Calculated properties

NH$_2$NH on Ru(0001) at an initial Cp coverage of 1.3 nm⁻², 1.59 nm² surface supercell / optB88-vdW//rev-vdW-DF2 (remark: the same calculation in rev-vdW-DF2 missed its lab check on clean surfaces) / reaction energy of formation from gaseous NH$_3$ and gaseous H$_2$: 0.30 eV
Rh(111) with adsorbed CH$_3$C(C)C / optB88-vdW//rev-vdW-DF2 (remark: the same calculation in rev-vdW-DF2 missed its lab check) / reaction energy of formation from gaseous CH$_4$ and gaseous H$_2$: 4.28 eV
Mo(321) with adsorbed cyclo-C(CH$_2$CH$_3$)(O)CCHCHCHCH / RPBE//rev-vdW-DF2 (remark: the same calculation in rev-vdW-DF2 missed its lab check) / energy of formation from CH$_4$(g), H$_2$O(g) and H$_2$(g): 8.47 eV
single F-for-O substitution in an amorphous InGaZnO$_4$ model obtained by cooling at 270 K ps⁻¹, O site, pre-defect bonds 1.90/2.04 Å to Ga and 2.12/2.30 Å to In, E$_F$ = E$_C$, vs. ½F$_2$ and ½O$_2$ / HISS (remark: a learned potential made the glass; not checked against measurements; one site in one model) / formation energy at charge +1: -0.53 eV / formation energy at charge -1: 0.87 eV
AlH2Cp adsorbed on Al-terminated γ-TiAl(110) / optB88-vdW//rev-vdW-DF2 (remark: the same calculation in rev-vdW-DF2 missed its lab check; a bond is so stretched that an adsorbate may be little more than its pieces; some starts fell apart, so it may be short-lived) / formation energy (against AlH2Cp(g)): -2.19 eV / formation energy w.r.t. Al(s) + CH$_4$(g) + H$_2$(g): 4.22 eV
substitutional F at the O site in a-InGaZnO with In:Ga:Zn = 2:1:3, Fermi level at the conduction band edge, reference states ½F$_2$ and ½O$_2$, oxygen site with original nearest neighbors Ga (1.87 Å) and Zn (1.97, 2.02, 2.20 Å) / HSE06 (relaxed in HSE06) (remark: a learned potential made the glass; not checked against measurements; one site in one model) / formation energy at charge +1: -1.23 eV
Ir(211) with adsorbed BN / rev-vdW-DF2 (remark: this method missed its lab check) / energy of formation from BH$_3$(g), NH$_3$(g) and H$_2$(g): -2.01 eV